Simulation summary

Calculations on Sr2FePtSn6 (Amm2) with DFT-r2SCAN (remark: doubtful: it includes the strain energy of another functional's geometry) yield an energy of mixing from SrFeSn3 and SrPtSn3 in the I4mm structure of 26.87 meV/atom.